Computed values

With transition-state theory on r2SCAN+rVV10, we obtain for butyl(dimethylamino)dimethylsilane adsorbed on bare molybdenum(110) (1.12 nm² cell, gas at 10 Pa) (remark: crowded by its periodic images) a log10 θ_mol,eq (fractional, non-reactive) at 250 °C of -0.3.

With HSE06 on r2SCAN+rVV10 geometries, we obtain for rutile TiO2 with 1 Ga for Ti and 1 V for Ti in 8 formula units (lowest arrangement found, stress-free, space group P1) (remark: not checked against measurements) a calculated electronic band gap of 3.1 eV.

With scalar-relativistic r2SCAN, we obtain for an isolated neutral Se–Sn atom pair (lowest electronic state found, spin-unrestricted) (remark: spin-contaminated, so the true ground state's may differ) a difference between the numbers of majority- and minority-spin electrons at 0.5 Å of 0.00.

With HISS, we obtain for V_O with added H near the a-Al2O3/a-InGaZnO4 interface (2.0 Å into the amorphous Al2O3 from interface 2) (remark: one site in one model; one charge is only metastable; the passivant doesn't stay bonded at the defect; a nearby site is lower; a lower state of another sort isn't counted; includes a wider rearrangement of the stack; the same calculation in HSE06 missed its lab check) a (+3/+2) charge transition level above the VBM of amorphous InGaZnO4 of 4.80 eV and a (+3/+1) charge transition level above the VBM of amorphous InGaZnO4 of 3.56 eV.